Calculated properties

## BiInMnTe₄ [#160]
LDA results
remark: doubtful: it includes the strain energy of another functional's geometry
formation energy per atom: -0.15 eV atom⁻¹